First-principles data

- KLiAu2S2 (Amm2), (010) surface, 5.9 Å film: HSE06@PBE (remark: doubtful: the cells may differ in a second way, such as a distortion that only some of them made, so their differences needn't come from the stated change) ionisation energy 5.41 eV
- CsCl-type IrAl (110), 10.6 Å thick film: PET-OMat-S (machine-learned potential) γ_surf 1.80 J m⁻²
- Mo₆C₅ (110) (C2/m, #12), 13.2 Å thick film: PBEsol mean density of states in a window of roughly ±0.2 eV centred on EF 0.439 states/eV per atom
- marcasite-type FeSe₂ (Pnnm, #58), Ir dopant on a Fe site, 1 out of 8: r2SCAN (remark: doubtful: the moment doesn't fit the electron count, so bands are partly filled on this k-mesh) M_tot per cell 0.864 μ_B, highest spin moment of any atom 0.225 μ_B
- Nb₂CN (P3̄m1, #164), neutral C monovacancy, +2% biaxial strain in the (0001) plane, 36-atom supercell: PBEsol average outward breathing displacement of the defect's nearest neighbours 0.047 Å, maximum change in position of a host atom 0.082 Å
- ordered Hf₀.₅Zr₀.₅SiO₄ (I4̄m2, #119), Bi dopant on a Si site (site 1 of 2), 1 out of 6: PBE M_tot per cell 1 μ_B, highest spin moment of any atom 0.271 μ_B
- Ag₂PAs₂Br (Pmn2₁, #31): PET-OMat-S (machine-learned potential) shear modulus (VRH average) 8.08 GPa, Young's modulus (Voigt–Reuss–Hill average) 22.58 GPa, νH 0.397, speed of sound (longitudinal, polycrystalline) 3.043 km s⁻¹, S-wave velocity of the polycrystalline material 1.259 km s⁻¹, θD from elastic constants 143.4 K
- TiWAl₆ (010) (C2/m, #12), 3.8 Å thick film: PBE mean density of states in a window of roughly ±0.2 eV centred on EF 1.103 states/eV per atom
- cubic BaZrO3 (Pm-3m), neutral Zr vacancy, 40-atom cell: PBEsol (remark: doubtful: the moment doesn't fit the electron count, so bands are partly filled on this k-mesh) M_tot per cell 2.992 μ_B, highest spin moment of any atom 0.436 μ_B
- Ta2O5 (Cmmm): PBE0@PBE calculated largest gap near EF 4.645 eV, calculated E_LUMO − E_HOMO 4.645 eV; vs lab value: Ta2O5 (phase not stated): band gap = 4.0 eV (approximate)
- MoP (P-6m2): PBEsol lattice parameter along the a axis 3.210 Å, unit-cell edge length c 3.173 Å, mass density 7.441 g cm⁻³, ⟨dNN⟩ 2.440 Å, smallest interatomic separation 2.440 Å; vs lab value: a = 3.23, c = 3.2 Å (WC type), density = 7.34 g/cm³
- α-ZrSi (010) (Pnma, #62), 9.5 Å thick film: PBEsol (remark: doubtful) mean density of states in a window of roughly ±0.2 eV centred on EF 0.380 states/eV per atom
- 2H-SnS₂, 2D form, thickness of 4 layers: LAK electron affinity (EA) 5.00 eV; vs lab value: SnS2 (P-3m1): electron affinity = 4.16 eV (single crystal, 300 K, slight surface contamination, possible band bending, XPS and IPES)
- ZrN (P6₃/mmc, #194), neutral Zr monovacancy, 36-atom cell, Zr-rich growth conditions: SevenNet-0 (machine-learned potential) defect formation enthalpy ΔHf 3.77 eV
- Pt2Mo-type VNi₂ (001) (Immm, #71), 18.8 Å thick film: PBE (remark: doubtful: it includes the strain energy of another functional's geometry) γ_surf 2.66 J m⁻²
- TiNbGe₄ (F222, #22): MACE-MPA-0 (machine-learned potential) mean atomic volume 16.2 A^3/atom
- 2H-WSSe (P6₃mc, #186): r2SCAN+D3(BJ) mean atomic volume 19.2 A^3/atom
- VTaC₂ (P4/mmm, #123): PBE θD from elastic constants 690.5 K
- BaCuGaP₂ (100) (I4̄m2, #119), 7.9 Å thick film: PBE ⟨dNN⟩ 2.519 Å, film thickness measured between the outermost atomic centers 8.841 Å, smallest interatomic separation 2.241 Å
- Cd₃Hg₃Se₂Te₄ (P3m1, #156), neutral Hg monovacancy (site 3 of 3), supercell size: 36 atoms, reference: pure elements: PBEsol (remark: doubtful: it includes the strain energy of another functional's geometry) defect formation enthalpy ΔHf 2.16 eV
- ordered Ga₀.₆Al₀.₄P₀.₂Sb₀.₆As₀.₂ (Cm, #8): PBEsol harmonic mean of the directional hole effective masses 0.110 m_e
- L1₂-ordered AgPd₃: PBEsol θD from elastic constants 296.0 K
- ZrTe₂ (P3̄m1, #164), 2D form, thickness of 2 layers: PBE+D3(BJ) mean density of states in a window of roughly ±0.2 eV centred on EF 0.323 states/eV per atom
- Cu2Sb-type MnAlGe (100), 5.8 Å thick film: PBEsol ⟨dNN⟩ 2.487 Å, film thickness measured between the outermost atomic centers 4.161 Å, smallest interatomic separation 2.441 Å
- Hf3Rh3SiGe2 (P-6): PBEsol E_f -0.98 eV atom⁻¹
- Ti₃VO₈ (P1, #1), neutral interstitial vanadium, 36-atom supercell: r2SCAN M_tot per cell 8 μ_B, highest spin moment of any atom 1.744 μ_B
- YAl3O6 (R3), neutral H interstitial, 40-atom cell, from the pure elements: SevenNet-0 (machine-learned potential) defect formation enthalpy ΔHf 2.65 eV
- HfNbCN (112̄0) (R3m, #160), 6.3 Å thick film: r2SCAN workfunction 3.51 eV
- TiW₂CN₂ (P6̄m2, #187), Mo dopant on a W site, 1 out of 8: PBEsol lattice parameter along the a axis 2.865 Å, unit-cell edge length c 8.362 Å, average of the 6 shortest interatomic distances from the doping site 2.162 Å, ΔV/V (per-atom volumes) -0.121 %
- ZrB₂, (112̄0) thin film, ca. 9 Å thick, outermost zirconium exchanged for hafnium: PW91 mean density of states in a window of roughly ±0.2 eV centred on EF 0.466 states/eV per atom
- RuTe2 (Pa-3), (001) surface, 6.4 Å film: r2SCAN γ_surf 0.86 J m⁻²
- SiGe (P1), neutral Ge interstitial, 32-atom cell: PBEsol maximum change in position of a host atom 0.213 Å